Compound & Space group & System & Theory & Remark & Result \\
\hline
SrZn$_{2}$P$_{2}$ & P$\bar{3}$m1 & +1.5% shear, axes [11$\bar{2}$0] and [0001] & DFT-PBEsol & - & hole effective mass m$_{h}$* harmonically averaged over directions 0.209 m_e; E$_{strain}$ 0.489 meV/atom; τ 0.529 GPa \\
ZnSnO$_{3}$ (zinc tin trioxide) & R3c & under biaxial strain of +3% in the (0001) plane & DFT (r2SCAN) & - & ε(0) 20 \\
Ag5Ti2F13 & C2/m & +0.5% biaxial strain in the (001) plane & DFT-PBE & doubtful & hole effective mass m$_{h}$* harmonically averaged over directions 4.771 m_e \\
AlBN$_{2}$ & P$\bar{3}$m1 & 3 GPa & HSE06@PBE & - & calculated minimum direct band gap 3.141 eV \\
FePd$_{3}$ & P4/mmm & - & PET-OMat-S (machine-learned potential) & not the ground state & V/N 15 A^3/atom \\
ordered In$_{0.5}$Ga$_{0.5}$As & R$\bar{3}$m & - & DFT-PBE & - & N(E) within ~0.2 eV of E$_{F}$ 0.578 states/eV per atom; Fermi-surface average of v$_{F}$ 7.522 10⁵ m/s \\
NaLi3H4 & Pmmm & +0.75% biaxial strain in the (100) plane & GW (G0W0 from PBE) & - & calculated minimum direct band gap 5.473 eV \\
Al$_{7}$N$_{4}$P$_{3}$ & R3m & - & PET-MAD-S 1.6 (machine-learned potential) & without LO-TO splitting & maximum zone-center phonon frequency (no LO-TO splitting) 800 cm-1 \\